HISS predicts that the (100) Fe7Si surface in I4/mmm, #139 (3.9 Å thick film) (remark: doubtful: the cells may be in different spin or electronic states, so their differences needn't come from the stated change) has a N(E) within ~0.2 eV of EF of 0.165 states/eV per atom, a DOS spin polarization near EF of 55.38 % and a maximum atom-resolved spin moment of 3.219 μB.

r2SCAN meta-GGA gives the (100) CaRh2Ge2 surface in I4/mmm, #139 (6.2 Å thick film) a N(E) within ~0.2 eV of EF of 0.562 states/eV per atom.

PBEsol+D3(BJ) gives the (001) surface of In2Al in C2/c (11.1 Å film) (remark: doubtful) a N(E) within ~0.2 eV of EF of 0.499 states/eV per atom.

HSEsol predicts that a sheet of NbS2 in P-6m2 (3 layers) has a N(E) within ~0.2 eV of EF of 0.742 states/eV per atom.

r2SCAN meta-GGA predicts that the (010) Ti2Te3 surface in C2/m, #12 (5.6 Å thick film) has a N(E) within ~0.2 eV of EF of 0.558 states/eV per atom.

HSEsol gives the (100) YCoSb2 surface in P4/nmm, #129 (8.5 Å thick film) a N(E) within ~0.2 eV of EF of 0.283 states/eV per atom, a DOS spin polarization near EF of -25.21 % and a maximum atom-resolved spin moment of 1.758 μB.

r2SCAN meta-GGA predicts that the (11-20) Ti3MoAl2 surface in P-3m1, #164 (8.9 Å thick film) has a N(E) within ~0.2 eV of EF of 0.908 states/eV per atom.

TM gives the (100) ScMnSi surface in P4/nmm, #129 (9.4 Å thick film) a N(E) within ~0.2 eV of EF of 0.763 states/eV per atom, a DOS spin polarization near EF of -18.57 % and a maximum atom-resolved spin moment of 2.762 μB.

MS-PBEl gives SnTe3 in P4/nmm a N(E) within ~0.2 eV of EF of 0.433 states/eV per atom.

rev-vdW-DF2 predicts that IrNiSe4 in C2/m, #12 has a N(E) within ~0.2 eV of EF of 0.433 states/eV per atom.

DFT (PBEsol) gives the (11-20) surface of Nb2GaC MAX phase in P63/mmc (6.2 Å film) (remark: doubtful) a N(E) within ~0.2 eV of EF of 0.662 states/eV per atom.

r²SCAN+D3(BJ)-ATM predicts that a sheet of OsO2Cl2 in I4/mmm (2 layers) (remark: doubtful) has a N(E) within ~0.2 eV of EF of 0.587 states/eV per atom, a DOS spin polarization near EF of -45.10 % and a maximum atom-resolved spin moment of 0.425 μB.

HISS gives the (110) Ti2TaMn surface in P4/mmm, #123 (16.8 Å thick film) a N(E) within ~0.2 eV of EF of 0.584 states/eV per atom.

TM gives a (110) thin film of PdCd (roughly 11 Å in thickness, outermost Cd sites occupied by Zn) (remark: doubtful) a N(E) within ~0.2 eV of EF of 0.393 states/eV per atom.

DFT (PBEsol) gives the (001) YCu4 surface in I4/mmm, #139 (6.7 Å thick film) a N(E) within ~0.2 eV of EF of 0.426 states/eV per atom.

r2SCAN meta-GGA predicts that YNb2O6 in C2/m has a N(E) within ~0.2 eV of EF of 0.439 states/eV per atom.

WC gives Ti2TaSn in P4/mmm, #123 a N(E) within ~0.2 eV of EF of 0.729 states/eV per atom and a Fermi-surface average of vF of 3.473 10⁵ m/s.

r2SCAN meta-GGA gives Ti3Ag in P4/nmm, #129 a N(E) within ~0.2 eV of EF of 1.095 states/eV per atom.

r2SCAN meta-GGA gives the (110) Ru2ZnAl3 surface in P4/mmm, #123 (8.8 Å thick film) a N(E) within ~0.2 eV of EF of 0.329 states/eV per atom.

r2SCAN meta-GGA predicts that the (110) Zr3FeN surface in Cmcm, #63 (9.3 Å thick film) has a N(E) within ~0.2 eV of EF of 0.792 states/eV per atom.

DFT (PBEsol) gives Mg4Pd2GaAl in P-6m2, #187 a N(E) within ~0.2 eV of EF of 0.322 states/eV per atom, a G_VRH of 43.18 GPa, a Hill-averaged Young's modulus of 110.0 GPa, an elastic stiffness coefficient c11 of 153.6 GPa, an elastic stiffness coefficient c12 of 75.89 GPa and an elastic stiffness coefficient c13 of 42.61 GPa.

HSE06 hybrid DFT predicts that a (001) thin film of Y3AlSe2 (~13 Å thick, indexed on the ordered crystal's axes, outermost Y replaced by La) has a N(E) within ~0.2 eV of EF of 0.143 states/eV per atom.

rMS-RPBEl predicts that the (100) MgPdGa surface in I4mm, #107 (6.5 Å thick film) (remark: doubtful) has a N(E) within ~0.2 eV of EF of 0.361 states/eV per atom.

DFT (PBEsol) predicts that the (010) Pd2Au3Sn2 surface in C2/m, #12 (8.7 Å thick film) (remark: doubtful) has a N(E) within ~0.2 eV of EF of 0.378 states/eV per atom.